{"formula": "Li4AsH", "sg": "I41/a", "xc": "DFT-PBE", "ΔHf [eV atom⁻¹]": -0.54}
{"formula": "MnCo₃PbSn₃", "sg": "No. 146", "xc": "MACE-MPA-0 (machine-learned potential)", "ΔHf [eV atom⁻¹]": 0.21}
{"formula": "ordered K₀.₅Li₀.₅TaO₃", "sg": "No. 25", "xc": "DFT-PBEsol", "ΔHf [eV atom⁻¹]": -2.73}
{"formula": "Na₂PtCrF₇", "sg": "No. 9", "xc": "PBE+U", "ΔHf [eV atom⁻¹]": -2.46}